formula & space group & functional & remark & net magnetic moment [μB per atom] \\
\hline
TaNbO4Br2 & Amm2 & HSE06+D3 & - & 0.00 \\
HfTi2Ru3 & P4/mmm & r2SCAN meta-GGA & - & 0.00 \\
AgCuI2 & I-42d & r²SCAN+rVV10 & - & 0.00 \\
ScRh6Ir & Fm-3m & r2SCAN meta-GGA & - & 0.00 \\
tetragonal PdTi$_3$N & I4/mcm & r²SCAN+rVV10 & - & 0.00 \\
KBi3O4I2 & Cm & HSE06 hybrid DFT & - & 0.00 \\
trigonal Hg$_2$BrF$_3$ & P3m1 & r²SCAN+D4 & - & 0.00 \\
tetragonal PdPbF$_4$ & I4/mcm & r²SCAN+rVV10 & - & 0.00 \\
NaZn2Ge2 & I4/mmm & DFT (PBE) & - & 0.00 \\
hexagonal PdAs & P6$_3$/mmc & r²SCAN+rVV10 & - & 0.00 \\
2H-WSe$_2$ & - & r²SCAN+rVV10 & - & 0.00 \\
AgSiF5 & I-4 & r²SCAN+rVV10 & - & 0.00 \\
orthorhombic ZnTe & Cmcm & r²SCAN+rVV10 & - & 0.00 \\
tetragonal Cu$_2$TlSe$_2$ & I4/mmm & r2SCAN meta-GGA & - & 0.00 \\
Y2Au2Sn & P42/mnm & r2SCAN meta-GGA & - & 0.00 \\
hexagonal SnNa$_2$Cs$_3$As$_3$ & P$\bar{6}$2m & r²SCAN+rVV10 & - & 0.00 \\
AuCu3-type Tl$_3$Yb & - & r2SCAN meta-GGA & - & 0.00 \\
rhombohedral NiCa & R$\bar{3}$m & r2SCAN meta-GGA & the magnetic order is undecided & 0.06 \\
trigonal Be$_2$BaSb$_2$ & P$\bar{3}$m1 & r²SCAN+rVV10 & - & 0.00 \\
cubic Ni$_2$ZrLi & Fm$\bar{3}$m & r2SCAN meta-GGA & - & 0.00 \\
monoclinic Ti$_4$O$_7$ & C2/m & r²SCAN+rVV10 & - & 0.00 \\
Rb2LiTeI & P4/nmm & r2SCAN meta-GGA & - & 0.00 \\
PdSnS & P213 & r²SCAN+rVV10 & - & 0.00 \\
rhombohedral BaNa$_4$Sb$_2$ & R$\bar{3}$m & r2SCAN meta-GGA & - & 0.00 \\
cubic CeCs$_2$F$_6$ & Fm$\bar{3}$m & DFT (PBEsol) & - & 0.00 \\
Tl2TeO3 & Cm & r²SCAN+rVV10 & - & 0.00 \\
perovskite MoNaO$_3$ & - & r²SCAN+rVV10 & the magnetic order is undecided & 0.03 \\
trigonal Ga$_4$GeSiS$_4$ & P3m1 & r²SCAN+D4 & - & 0.00 \\
tetragonal RuZr$_4$As & I422 & r²SCAN+rVV10 & - & 0.00 \\
tetragonal RhTc$_2$Si$_2$ & I4/mmm & DFT (PBEsol) & - & 0.00 \\
tetragonal Pt$_{11}$Pd$_8$Mg$_5$ & P4/mmm & r2SCAN meta-GGA & - & 0.00 \\
orthorhombic MgLuCsS$_3$ & Cmcm & r2SCAN meta-GGA & - & 0.00 \\